Simulation summary

HfTi3 intermetallic [P4/mmm] by AM05 => mean atomic volume 17.9 Å³ per atom
Zn5S2Se2Te [R3m], under biaxial strain of +0.8% in the (0001) plane by Stillinger-Weber (force field) => mean atomic volume 23.1 Å³ per atom